According to r2SCAN, orthorhombic Ca4N2Te in Cmcm, No. 63 has an EFG Vzz (N) of -1.30 ×10²¹ V/m², an EFG asymmetry (N) of 0.01, a magnitude of the N quadrupole coupling constant of 0.640 MHz, a position of the highest-frequency peak in the nitrogen NQR spectrum of 0.482 MHz, an EFG Vzz (Te) of -15.1 ×10²¹ V/m² and an EFG asymmetry (Te) of 0.21.
According to r2SCAN, LuCu2 in Imma has a shear modulus G of 24.2 GPa, a Young's modulus of 67.2 GPa, a Poisson's coefficient ν of 0.39, a volumetric mass density of 10.1 g/cm3, a bulk modulus of elasticity of 99.5 GPa and a universal anisotropy of 0.72.
At the r²SCAN+rVV10 level, monoclinic AuBiSrTe3 in P21/m, No. 11 shows an energy above the convex hull of 73 meV atom⁻¹, a crystal binding energy relative to isolated atoms of 3.37 eV atom⁻¹, a volumetric mass density of 7.58 g/cm3 and a formation energy with SOC of -0.685 eV atom⁻¹.
According to r2SCAN, monoclinic Rb4As2O7 in C2, No. 5 has an effective electron mass at 8° to the [101] direction of 0.45 m₀, an effective electron mass at 12° to the [10−1] direction of 0.51 m₀ and an electron effective mass along b of 0.53 m₀.